{"formula": "Pd3Pt12Zn", "sg": "P4/mmm", "xc": "r2SCAN", "modulus of rigidity [GPa]": 66.9, "tensile modulus [GPa]": 184, "Poisson's ratio σ": 0.38, "crystal density [g cm⁻³]": 18.8, "bulk modulus B [GPa]": 246, "universal anisotropy index (5G_V/GR + KV/KR − 6)": 0.45}
{"formula": "In2Mg", "sg": "P2/m", "xc": "r2SCAN", "ε2 at 0.5 eV excluding the intraband (Drude) term": 161, "ε2 at 0.75 eV excluding the intraband (Drude) term": 102, "ε2 at 1 eV excluding the intraband (Drude) term": 67, "ε2 at 1.25 eV excluding the intraband (Drude) term": 49, "ε2 at 1.5 eV excluding the intraband (Drude) term": 36, "ε2 at 2 eV excluding the intraband (Drude) term": 16}
{"formula": "RbSmO2", "sg": "R-3m", "xc": "r2SCAN", "stiffness matrix element C11 [GPa]": 183, "stiffness matrix element C12 [GPa]": 53.8, "stiffness matrix element C13 [GPa]": 35.5, "stiffness matrix element C33 [GPa]": 135, "stiffness matrix element C44 [GPa]": 30.7, "stiffness matrix element C14 [GPa]": 5.2}
{"formula": "CoMgRhZr", "sg": "F-43m", "xc": "r2SCAN", "relative change in magnetic moment per unit volumetric strain, (dM/M)/(dV/V)": 2.37, "bulk modulus B [GPa]": 130}
{"formula": "Ba2CoN2", "sg": "C2/m", "xc": "r2SCAN", "average QTAIM atomic volume of Ba [Å³]": 26.6, "average QTAIM atomic volume of Co [Å³]": 15.8, "average QTAIM atomic volume of N [Å³]": 16.5}
{"formula": "Rb3SbO4", "sg": "I-42m", "xc": "r²SCAN+rVV10", "electron effective mass in the ab plane [m_e]": 0.49, "electron mass parallel to the c-axis [m_e]": 0.47}
{"formula": "IrPt2Rh", "sg": "I-4m2", "xc": "r2SCAN", "minimum Ir–Pt interatomic distance [Å]": 2.74, "minimum Rh–Pt interatomic distance [Å]": 2.74}
{"formula": "Ba2H6MnO16P4", "sg": "P21/c", "xc": "r²SCAN+U", "mean atoms-in-molecules (AIM) charge on Ba [e]": 1.72, "mean atoms-in-molecules (AIM) charge on Mn [e]": 1.64, "mean atoms-in-molecules (AIM) charge on H [e]": 0.67, "mean atoms-in-molecules (AIM) charge on P [e]": 3.87, "mean atoms-in-molecules (AIM) charge on O [e]": -1.54}